{"compound": "orthorhombic CdMgSeS", "space_group": "Pmm2", "method": "r²SCAN+D4", "remark": "doubtful: it includes the strain energy of another functional's geometry", "MgCdS2–MgCdSe2 mixing energy (Pmmn endmembers as reference) [meV/atom]": 18.49}
{"compound": "orthorhombic Cd2Mg2SeS3", "space_group": "Pmm2", "method": "HSE06", "remark": "doubtful: it includes the strain energy of another functional's geometry", "MgCdS2–MgCdSe2 mixing energy (Pmmn endmembers as reference) [meV/atom]": 13.49}